{"compound": "Sn₂Ge₂Se₅S₃", "system": "two-dimensional (2D) nanosheet", "method": "PBE+D3+SOC", "remark": "doubtful: it includes the strain energy of another functional's geometry", "energy of mixing from SnGeSe4 and SnGeS4 as such sheets [meV/atom]": -0.163}